r2SCAN+rVV10 predicts that wurtzite AlN with Be on 4.17% of the cation sites and Si on 4.17% of the cation sites (stress-free, one quasi-random Al44Be2Si2N48 cell) (remark: this method missed its lab check) has a thickness-mode electromechanical coupling coefficient kt² of 6.3 %.

DFT-r2SCAN predicts that wurtzite Al0.75Sc0.25N with 12.5% Lu on the cation sublattice (fully relaxed, single Al30Sc12Lu6N48 SQS) (remark: the same calculation in r2SCAN+rVV10 missed its lab check) has a thickness-mode electromechanical coupling coefficient kt² of 20.9 %.

DFT-r2SCAN predicts that wurtzite ZnO with Li on 16.7% of the cation sites and Y on 16.7% of the cation sites (stress-free, one quasi-random Zn32Li8Y8O48 cell) (remark: not checked against measurements) has a thickness-mode electromechanical coupling coefficient kt² of 12.9 %.

r2SCAN+rVV10 predicts that hexagonal wurtzite AlN with 8.33% anion-site As doping (fully relaxed Al48N44As4 supercell) (remark: this method missed its lab check) has a thickness-mode electromechanical coupling coefficient kt² of 5.2 %.

r2SCAN+rVV10 predicts that AlN (wurtzite), Mg content 16.7% and Si content 16.7% of cation sites ((0001) film, biaxial strain ε = +2%, one quasi-random cation arrangement in an Al32Mg8Si8N48 cell) (remark: this method missed its lab check) has a thickness-mode electromechanical coupling coefficient kt² of 12.0 %.

DFT-HSE06 gives wurtzite AlN with In on 25% of the cation sites, with the dopants filling whole columns along c (stress-free, Al36In12N48 cell) (remark: the same calculation in r2SCAN+rVV10 missed its lab check) a thickness-mode electromechanical coupling coefficient kt² of 5.7 %.

DFT (LDA) predicts that ZnO in the B4 (wurtzite) structure ((0001) thin film under -3% biaxial strain) (remark: not checked against measurements) has a thickness-mode electromechanical coupling coefficient kt² of 3.8 %.

DFT-PBEsol predicts that wurtzite Al0.75Sc0.25N with 8.33% Y on the cation sublattice ((0001) film, biaxial strain ε = 0%, one quasi-random cation arrangement in an Al32Sc12Y4N48 cell) (remark: the same calculation in r2SCAN+rVV10 missed its lab check) has a thickness-mode electromechanical coupling coefficient kt² of 20.2 %.

DFT-r2SCAN gives wurtzite AlN with B on 8.33% of the cation sites and Gd on 8.33% of the cation sites (stress-free, one quasi-random Al40B4Gd4N48 cell) (remark: the same calculation in r2SCAN+rVV10 missed its lab check) a thickness-mode electromechanical coupling coefficient kt² of 7.9 %.

DFT-HSE06 predicts that wurtzite AlN with Si on 4.17% of the cation sites and C on 4.17% of the anion sites (stress-free, one quasi-random Al46Si2C2N46 cell) (remark: the same calculation in r2SCAN+rVV10 missed its lab check) has a thickness-mode electromechanical coupling coefficient kt² of 7.0 %.

DFT (LDA) gives AlN (wurtzite), Mg content 16.7% and Sn content 16.7% of cation sites (fully relaxed, single Al32Mg8Sn8N48 SQS) (remark: the same calculation in r2SCAN+rVV10 missed its lab check) a thickness-mode electromechanical coupling coefficient kt² of 8.6 %.

DFT (LDA) gives wurtzite Al0.75Sc0.25N with Si on 6.25% of the cation sites and compensating vacancies on 2.08% of the cation sites ((0001) film at -1% biaxial strain, one quasi-random Al32Sc12Si3N48 cell) (remark: the same calculation in r2SCAN+rVV10 missed its lab check) a thickness-mode electromechanical coupling coefficient kt² of 14.7 %.

DFT-PBEsol predicts that wurtzite AlN with 33.3% Y on the cation sublattice ((0001) film, biaxial strain ε = +1%, one quasi-random cation arrangement in an Al32Y16N48 cell) (remark: the same calculation in r2SCAN+rVV10 missed its lab check) has a thickness-mode electromechanical coupling coefficient kt² of 17.9 %.

DFT (LDA) predicts that AlN (wurtzite), Mg content 4.17% and Hf content 4.17% of cation sites (fully relaxed, single Al44Mg2Hf2N48 SQS) (remark: the same calculation in r2SCAN+rVV10 missed its lab check) has a thickness-mode electromechanical coupling coefficient kt² of 10.4 %.

r2SCAN+rVV10 gives wurtzite GaN with Mg on 8.33% of the cation sites and Nb on 4.17% of the cation sites (stress-free, one quasi-random Ga42Mg4Nb2N48 cell) (remark: not checked against measurements) a thickness-mode electromechanical coupling coefficient kt² of 2.5 %.

DFT-r2SCAN gives wurtzite GaN with Ca on 4.17% of the cation sites and Si on 4.17% of the cation sites (stress-free, one quasi-random Ga44Ca2Si2N48 cell) (remark: not checked against measurements) a thickness-mode electromechanical coupling coefficient kt² of 1.6 %.

DFT-PBEsol predicts that GaN (wurtzite), Zn content 4.17% and Ge content 4.17% of cation sites (fully relaxed, single Ga44Zn2Ge2N48 SQS) (remark: not checked against measurements) has a thickness-mode electromechanical coupling coefficient kt² of 1.4 %.

DFT-PBEsol predicts that GaN (wurtzite), Zn content 16.7% and Si content 16.7% of cation sites ((0001) film, biaxial strain ε = +2%, one quasi-random cation arrangement in a Ga32Zn8Si8N48 cell) (remark: not checked against measurements) has a thickness-mode electromechanical coupling coefficient kt² of 2.7 %.

r2SCAN+rVV10 predicts that hexagonal wurtzite Al0.67Sc0.33N having Mg on 6.25% of its cation sites and compensating vacancies on 2.08% of its N sites (fully relaxed, single Al29Sc16Mg3N47 SQS) (remark: this method missed its lab check) has a thickness-mode electromechanical coupling coefficient kt² of 25.0 %.

DFT-r2SCAN predicts that wurtzite ZnO with 16.7% Mg on the cation sublattice ((0001) film, biaxial strain ε = -1%, one quasi-random cation arrangement in a Zn40Mg8O48 cell) (remark: not checked against measurements) has a thickness-mode electromechanical coupling coefficient kt² of 7.3 %.

DFT-PBEsol predicts that AlN (wurtzite), Zn content 8.33% and Zr content 8.33% of cation sites ((0001) film, biaxial strain ε = +2%, one quasi-random cation arrangement in an Al40Zn4Zr4N48 cell) (remark: the same calculation in r2SCAN+rVV10 missed its lab check) has a thickness-mode electromechanical coupling coefficient kt² of 16.5 %.

DFT (LDA) gives wurtzite GaN with Gd on 50% of the cation sites (stress-free, one quasi-random Ga24Gd24N48 cell) (remark: not checked against measurements) a thickness-mode electromechanical coupling coefficient kt² of 16.5 %.

DFT (LDA) predicts that AlN (wurtzite), Ca content 8.33% and Ti content 8.33% of cation sites ((0001) film, biaxial strain ε = -3%, one quasi-random cation arrangement in an Al40Ca4Ti4N48 cell) (remark: the same calculation in r2SCAN+rVV10 missed its lab check) has a thickness-mode electromechanical coupling coefficient kt² of 3.7 %.

r2SCAN+rVV10 gives wurtzite GaN in which Be replaces 4.17% of the cations and O replaces 4.17% of the anions (fully relaxed, single Ga46Be2N46O2 SQS) (remark: not checked against measurements) a thickness-mode electromechanical coupling coefficient kt² of 1.9 %.